Computed values

compound	system	theory	remark	N–O distance in the transition state, breaking bond [Å]	ν‡ (magnitude of the imaginary frequency, fixed slab) [1/cm]	net Bader charge of the adsorbate at the transition state [e]	ΔE_ZPE‡ for the forward reaction [eV]
N2O(ads) → N2(ads) + O(ads) on Rh(111) at an O precoverage of 9.9 nm⁻²	slab cell with a surface area of 1.01 nm²	rev-vdW-DF2	the barrier may be far too high, as the path may not begin at the reactant's lowest pose; the layer rearranges into a higher form than its reference, and a lower one may exist; the search may have missed a lower arrangement of the layer	1.58	538	-0.57	-0.07